First-principles data

Ba$_{2}$H$_{2}$BrCl (P4mm) by DFT-r2SCAN → mean Bader effective charge Q$_{B}$ of Ba 1.52 e, mean Bader effective charge Q$_{B}$ of H -0.71 e, mean Bader effective charge Q$_{B}$ of Br -0.79 e, mean Bader effective charge Q$_{B}$ of Cl -0.83 e
Na$_{2}$AuBi (Cmcm) by r²SCAN+rVV10 → mean Bader effective charge Q$_{B}$ of Na 0.81 e, mean Bader effective charge Q$_{B}$ of Au -0.70 e, mean Bader effective charge Q$_{B}$ of Bi -0.91 e
C$_{4}$H$_{7}$N$_{7}$O$_{4}$ (P-1) by r²SCAN+rVV10 → mean Bader effective charge Q$_{B}$ of C 1.04 e, mean Bader effective charge Q$_{B}$ of H 0.22 e, mean Bader effective charge Q$_{B}$ of O -0.50 e, mean Bader effective charge Q$_{B}$ of N -0.53 e
ScGa$_{2}$AlS$_{6}$ (C2/c) by DFT-r2SCAN → mean Bader effective charge Q$_{B}$ of Sc 1.89 e, mean Bader effective charge Q$_{B}$ of Ga 1.36 e, mean Bader effective charge Q$_{B}$ of Al 2.37 e, mean Bader effective charge Q$_{B}$ of S -1.16 e
Be$_{4}$WO$_{7}$ (F-43m) by DFT-r2SCAN → mean Bader effective charge Q$_{B}$ of Be 1.76 e, mean Bader effective charge Q$_{B}$ of W 3.25 e, mean Bader effective charge Q$_{B}$ of O -1.47 e
Sr$_{2}$Ca$_{6}$Ir (Fm-3m) by DFT-r2SCAN → mean Bader effective charge Q$_{B}$ of Sr 0.74 e, mean Bader effective charge Q$_{B}$ of Ca 0.40 e, mean Bader effective charge Q$_{B}$ of Ir -3.89 e
Rb2KFeF6 (Fm-3m) by r²SCAN+U → mean Bader effective charge Q$_{B}$ of Rb 0.92 e, mean Bader effective charge Q$_{B}$ of K 0.88 e, mean Bader effective charge Q$_{B}$ of Fe 2.13 e, mean Bader effective charge Q$_{B}$ of F -0.81 e
betaI-Li$_{2}$CoSiO$_{4}$ by r²SCAN+U → mean Bader effective charge Q$_{B}$ of Li 0.90 e, mean Bader effective charge Q$_{B}$ of Co 1.35 e, mean Bader effective charge Q$_{B}$ of Si 3.30 e, mean Bader effective charge Q$_{B}$ of O -1.61 e
ScRu$_{2}$Ga (P4/mmm) by DFT-r2SCAN → mean Bader effective charge Q$_{B}$ of Sc 1.50 e, mean Bader effective charge Q$_{B}$ of Ru -0.85 e, mean Bader effective charge Q$_{B}$ of Ga 0.20 e
Na$_{2}$Sb$_{5}$O$_{3}$(SCN)$_{2}$F$_{9}$ (P-1) by r²SCAN+rVV10 → mean Bader effective charge Q$_{B}$ of F -0.78 e
LaHfZn$_{2}$ (P4/mmm) by DFT-r2SCAN → mean Bader effective charge Q$_{B}$ of La 1.02 e, mean Bader effective charge Q$_{B}$ of Hf 1.14 e, mean Bader effective charge Q$_{B}$ of Zn -1.08 e
YCo2Ga5 (Immm) by DFT-r2SCAN → mean Bader effective charge Q$_{B}$ of Y 1.72 e, mean Bader effective charge Q$_{B}$ of Co -0.73 e, mean Bader effective charge Q$_{B}$ of Ga -0.05 e
PdAuF$_{6}$ (P2$_{1}$/c) by DFT-r2SCAN → mean Bader effective charge Q$_{B}$ of Pd 1.86 e, mean Bader effective charge Q$_{B}$ of Au 1.38 e, mean Bader effective charge Q$_{B}$ of F -0.54 e
PbAt2 (R-3m) by r²SCAN+rVV10 → mean Bader effective charge Q$_{B}$ of Pb 0.86 e, mean Bader effective charge Q$_{B}$ of At -0.43 e
K$_{3}$PdRh$_{3}$O$_{8}$ (R-3m) by DFT-r2SCAN → mean Bader effective charge Q$_{B}$ of K 0.84 e, mean Bader effective charge Q$_{B}$ of Pd 1.33 e, mean Bader effective charge Q$_{B}$ of Rh 1.34 e, mean Bader effective charge Q$_{B}$ of O -0.99 e
V$_{2}$CS$_{2}$ (R-3m) by r²SCAN+rVV10 → mean Bader effective charge Q$_{B}$ of V 1.55 e, mean Bader effective charge Q$_{B}$ of C -1.72 e, mean Bader effective charge Q$_{B}$ of S -0.69 e